[SevenNet-0 (machine-learned potential)] Ca₃PbGe₂O₈ [C2]: θD from the mean sound velocity = 353.8 K
[PBEsol] Na₃Sr₃Sb₂Bi [P6̄2m]: θD from the mean sound velocity = 229.7 K